First-principles data

Task: estimate the PBEsol result for the (1 0 0) W₂NiP₃ surface in C2/m, no. 12 (film 18.2 angstroms in thickness).
Answer: DOS near EF (about ±0.2 eV) 0.510 states/eV per atom